{"compound": "AgCuGeSe3", "space_group": "Cc", "system": "(110) surface, ending in Se over Cu", "method": "r²SCAN", "work function φ [eV]": 5.23}
{"compound": "Y3Ru", "space_group": "Pnma", "system": "(001) surface, ending in 2 Y over Y", "method": "r²SCAN", "work function φ [eV]": 2.87}
{"compound": "Pd4Se(001) surface", "space_group": "No. 114", "system": "top layer 2 Pd, then 2 Pd", "method": "r²SCAN", "work function φ [eV]": 4.69}
{"compound": "NbMn2P12", "space_group": "C2/c", "system": "(001) surface, ending in P over Mn", "method": "r²SCAN", "work function φ [eV]": 4.82}
{"compound": "Y6Al2O(100) surface", "space_group": "No. 225", "system": "top layer Y2Al2, then Y4O", "method": "r²SCAN", "work function φ [eV]": 2.79}
{"compound": "titanium trialuminide(101) surface", "space_group": "No. 139", "system": "top layer Al, then Al, Ti, Al, Al, Al and Ti", "method": "r²SCAN", "work function φ [eV]": 4.30}
{"compound": "Zr6ON", "space_group": "R-3", "system": "(0001) surface, ending in half a plane of O over 3 Zr", "method": "r²SCAN", "work function φ [eV]": 4.09}
{"compound": "TiFe6Ge6(10-10) surface", "space_group": "No. 191", "system": "top layer 2 Ge, then 4 Fe", "method": "r²SCAN", "work function φ [eV]": 4.58}
{"compound": "Ti2Ga3(100) surface", "space_group": "No. 83", "system": "top layer Ga, then Ga and Ti", "method": "r²SCAN", "work function φ [eV]": 4.60}
{"compound": "ZrVSi(101) surface", "space_group": "No. 129", "system": "top layer V, then 2 Si", "method": "r²SCAN", "work function φ [eV]": 3.90}
{"compound": "Yb3AuIn3Ge2", "space_group": "P-62m", "system": "(11-20) surface, ending in In over 2 Yb", "method": "r²SCAN", "work function φ [eV]": 2.91}
{"compound": "PdGa5(101) surface", "space_group": "No. 140", "system": "top layer 3 Ga, then Ga", "method": "r²SCAN", "work function φ [eV]": 4.24}
{"compound": "BaIr2In9(0001) surface", "space_group": "No. 191", "system": "top layer Ir2In3 (out of BaIr2In3), then 6 In", "method": "r²SCAN", "work function φ [eV]": 4.35}
{"compound": "CaMg2Ga(010) surface", "space_group": "No. 63", "system": "top layer Ca, then 2 Mg", "method": "r²SCAN", "work function φ [eV]": 2.74}
{"compound": "LuAuSi(10-10) surface", "space_group": "No. 187", "system": "top layer a half-occupied layer of Lu, then Au", "method": "r²SCAN", "work function φ [eV]": 2.70}
{"compound": "Fe3Ir", "space_group": "Fm-3m", "system": "(100) surface, ending in FeIr over 2 Fe", "method": "r²SCAN", "work function φ [eV]": 4.26}
{"compound": "PdSe", "space_group": "P42/m", "system": "(100) surface, ending in half a plane of Pd over 2 Se", "method": "r²SCAN", "work function φ [eV]": 5.31}
{"compound": "ScHf3N4(110) surface", "space_group": "No. 221", "system": "top layer a half-occupied layer of Hf2N2, then ScHfN2", "method": "r²SCAN", "work function φ [eV]": 2.49}
{"compound": "B2 ScAu(100) surface", "system": "top layer Sc, then Au", "method": "r²SCAN", "work function φ [eV]": 3.60}
{"compound": "LaMo6Se4S4(010) surface", "space_group": "No. 1", "system": "top layer La, then S", "method": "r²SCAN", "work function φ [eV]": 3.13}
{"compound": "EuTl3(100) surface", "space_group": "No. 221", "system": "top layer 2 Tl, then EuTl", "method": "r²SCAN", "work function φ [eV]": 3.79}
{"compound": "AlB2-type titanium diboride(0001) surface", "system": "top layer 2 B, then Ti", "method": "r²SCAN", "work function φ [eV]": 6.21, "lab value": "TiB2 (P6/mmm): work function 4.1 eV (298 K)"}
{"compound": "MgTaCoIr(111) surface", "space_group": "No. 216", "system": "top layer Co, then Ta", "method": "r²SCAN", "work function φ [eV]": 4.49}
{"compound": "BaLaZn2Ge2(10-11) surface", "space_group": "No. 164", "system": "top layer La, then Zn", "method": "r²SCAN", "work function φ [eV]": 2.51}